Simulation summary

Within r2SCAN, MnPdAu (I4mm) is found to have a decomposition energy ΔE_d (compound minus competing phases) of 36 meV/atom and a D(E_F) of 0.31 per eV per atom. CsMnHfAsS2 (Cmcm, no. 63) was studied in r2SCAN+rVV10, where its decomposition energy ΔE_d (compound minus competing phases) equals 45 meV/atom. Within r2SCAN+rVV10, H30Si14C6O25 (R-3, no. 148) is found to have a decomposition energy ΔE_d (compound minus competing phases) of 26 meV/atom. BaAc2P2 (P4/nmm, no. 129) was studied in r2SCAN, where its decomposition energy ΔE_d (compound minus competing phases) equals 5 meV/atom and its D(E_F) equals 0.30 per eV per atom.